Formula & System & Functional & Remark & net Bader charge of the rhodium atom in the ground state [e] & Bader charge of Rh with the core hole (hole charge included) [e] & Highest minus lowest initial-state Rh 3d5/2 core-level shift (CLS) among like atoms [eV] \\
\hline
pristine Rh(111) & surface Rh atom (bonded to 9 Rh, and to O of the adsorbate; level with the adsorbate-free surface's top heavy atom; one of 3 alike) beside the adsorbed product of the step Cu(acac)2 → Cu(acac)* + acac*, θ = 1.01 nm⁻² & r2SCAN on r2SCAN+rVV10 geometries & the product may have lower forms & 0.16 & 0.02 & 0.25 \\